| compound | space group | system | functional | result |
|---|---|---|---|---|
| Cr2Fe3Al3 | Immm, no. 71 | - | r²SCAN | ρ_calc 5.96 g/cm³ |
| Nb3Zn3C | Fd-3m, no. 227 | - | r²SCAN | reflectance (λ = 450 nm) 46 %; reflectance (λ = 550 nm) 52 %; reflectance (λ = 633 nm) 53 %; reflectance (λ = 650 nm) 53 % |
| FeCoIrGa | F-43m | 193Ir Mössbauer spectrum | r²SCAN | δ(Ir) relative to metallic Ir 0.18 mm/s; quadrupolar splitting for Ir 0.00 mm/s |
| MgSnSiO5 | C2/c | - | r²SCAN | ΔE_hull 89 meV atom⁻¹; E_coh 5.51 eV atom⁻¹; ρ_calc 4.58 g/cm³; ΔE_f with SOC -2.527 eV atom⁻¹ |
| MgHf2Rh4Sn | R-3m | - | r²SCAN | Hf 5d PDOS per atom integrated over occupied states 2.9; centroid of the occupied Hf 5d PDOS (E_F = 0) -3.35 eV; Rh 4d PDOS per atom integrated over occupied states 8.4; centroid of the occupied Rh 4d PDOS (E_F = 0) -3.14 eV; Sn 5s PDOS per atom integrated over occupied states 1.3; centroid of the occupied Sn 5s PDOS (E_F = 0) -8.91 eV |
| FePd5Te | P4/mmm, no. 123 | - | r²SCAN | density of states at the Fermi energy 0.54 per eV per atom |
| TiFeAl | Cmcm | - | r²SCAN | V_zz(Ti) 0.92 ×10²¹ V/m²; EFG asymmetry (Ti) 0.25; magnitude of the Ti quadrupole coupling constant 5.49 MHz; highest NQR transition frequency for Ti 1.17 MHz; V_zz(Fe) 1.98 ×10²¹ V/m²; EFG asymmetry (Fe) 0.06 |
| Co6AlSi | P4/mmm, no. 123 | - | r²SCAN | bulk resistivity times mean free path along the axis where the product is largest 11.7 ×10⁻¹⁶ Ω m²; charge-current spin polarization P_j 90 % |